According to r2SCAN, La2Pt8Ge [Amm2] has a reflectivity (450 nm) of 53 %, a reflectivity (550 nm) of 58 %, a reflectivity (633 nm) of 62 % and a reflectivity (650 nm) of 62 %. According to r2SCAN, monoclinic Zr$_{4}$GaGe$_{3}$ [No. 6] has a reflectivity (450 nm) of 45 %, a reflectivity (550 nm) of 46 %, a reflectivity (633 nm) of 49 % and a reflectivity (650 nm) of 50 %. At the r2SCAN level, Fr2NaCdF6 [Fm-3m] shows a reflectivity (450 nm) of 1 %, a reflectivity (550 nm) of 25 %, a reflectivity (633 nm) of 29 % and a reflectivity (650 nm) of 30 %. According to r2SCAN, Ba2Rh3PtSb4 [P-4m2] has a reflectivity (450 nm) of 33 %, a reflectivity (550 nm) of 44 %, a reflectivity (633 nm) of 46 % and a reflectivity (650 nm) of 46 %. According to r2SCAN, orthorhombic HfCrCo [No. 74] has a reflectivity (450 nm) of 57 %, a reflectivity (550 nm) of 58 %, a reflectivity (633 nm) of 56 % and a reflectivity (650 nm) of 56 %. At the r2SCAN+rVV10 level, tetragonal CaY$_{2}$Sb$_{2}$ [No. 127] shows a reflectivity (450 nm) of 36 %, a reflectivity (550 nm) of 37 %, a reflectivity (633 nm) of 41 % and a reflectivity (650 nm) of 41 %. At the r2SCAN level, monoclinic Sc$_{3}$Mg$_{3}$In$_{2}$ [No. 6] shows a reflectivity (450 nm) of 52 %, a reflectivity (550 nm) of 56 %, a reflectivity (633 nm) of 58 % and a reflectivity (650 nm) of 58 %. At the r2SCAN level, BaPt2Ga2 [Fddd] shows a reflectivity (450 nm) of 43 %, a reflectivity (550 nm) of 44 %, a reflectivity (633 nm) of 49 % and a reflectivity (650 nm) of 50 %. At the r2SCAN level, rhombohedral Rh$_{2}$Cu$_{2}$Zn$_{3}$ [No. 166] shows a reflectivity (450 nm) of 52 %, a reflectivity (550 nm) of 57 %, a reflectivity (633 nm) of 57 % and a reflectivity (650 nm) of 57 %. At the r2SCAN level, tetragonal MgZr$_{3}$Pd$_{12}$ [No. 123] shows a reflectivity (450 nm) of 64 %, a reflectivity (550 nm) of 64 %, a reflectivity (633 nm) of 61 % and a reflectivity (650 nm) of 60 %. According to r2SCAN, hexagonal Nb$_{3}$GeC$_{2}$ [No. 194] has a reflectivity (450 nm) of 51 %, a reflectivity (550 nm) of 59 %, a reflectivity (633 nm) of 58 % and a reflectivity (650 nm) of 59 %. According to r2SCAN, orthorhombic LiCaGe [No. 62] has a reflectivity (450 nm) of 43 %, a reflectivity (550 nm) of 28 %, a reflectivity (633 nm) of 31 % and a reflectivity (650 nm) of 31 %. According to r2SCAN, monoclinic RuSi [No. 12] has a reflectivity (450 nm) of 49 %, a reflectivity (550 nm) of 44 %, a reflectivity (633 nm) of 41 % and a reflectivity (650 nm) of 42 %. According to r2SCAN, La2PtAuZn4 [Amm2] has a reflectivity (450 nm) of 52 %, a reflectivity (550 nm) of 56 %, a reflectivity (633 nm) of 54 % and a reflectivity (650 nm) of 54 %. At the r2SCAN level, tetragonal MgCu$_{5}$In$_{2}$ [No. 123] shows a reflectivity (450 nm) of 59 %, a reflectivity (550 nm) of 52 %, a reflectivity (633 nm) of 41 % and a reflectivity (650 nm) of 39 %. According to r2SCAN, tetragonal Sc$_{2}$TaAg [No. 123] has a reflectivity (450 nm) of 50 %, a reflectivity (550 nm) of 58 %, a reflectivity (633 nm) of 58 % and a reflectivity (650 nm) of 60 %.